| compound | space group | case | functional | remark | IP [eV] |
|---|---|---|---|---|---|
| HfGeO4 | P21212 | (010) surface, 10.0 Å film | DFT (r2SCAN) | - | 6.8 |
| Pt3TeS5 | Cm | ultrathin sheet, 1L nanosheet | OFR2 | doubtful | 5.3 |
| Ga5NPAs3(010) surface | Cm | film 7.6 angstroms in thickness | WC | - | 5.1 |
| CsGeSbBr6 | P312 | (11-20) surface, 3.6 Å film | DFT-PBEsol | - | 6.0 |